DFT results

GFN1-xTB (tight binding) run on wurtzite Si0.5Ge0.5 finished: lowest optical phonon at the zone centre (negative if imaginary) = 62.44 cm⁻¹
DFT (r2SCAN) run on As2Cd2Sr (P-3m1, #164), +0.8% uniaxial strain along [0001] finished: lowest optical phonon at the zone centre (negative if imaginary) = 61.03 cm⁻¹